| crystal | case | theory | E_HOMO − E_vac of the slab before the reaction step [eV] | vacuum-aligned lowest empty level of the slab before the surface reaction [eV] | highest occupied level of the slab relative to the vacuum level after the reaction and removal of any gaseous product [eV] | slab ε_LUMO referenced to the vacuum level (after the step, any evolved gas removed) [eV] |
|---|---|---|---|---|---|---|
| (101) surface of α-cristobalite SiO2 with 4.9 Q³ silanols per nm² | reaction Zr-O-H* + SiMe3(NMe2) → Zr-O-SiMe3* + HNMe2 (next cycle's ligand exchange; following O-H* + ZrCl4 → O-ZrCl3* + HCl and then O-ZrCl3* + H2O → O-ZrCl2(OH)* + HCl and then O-ZrCl2(OH)* + H2O → O-ZrCl(OH)2* + HCl and then O-ZrCl(OH)2* + H2O → O-Zr(OH)3* + HCl; the grafted Zr is bonded to one O and one OH of the surface), periodic cell with a 1.63 nm² cross section | r2SCAN+rVV10 | -7.67 | -1.26 | -7.03 | -1.31 |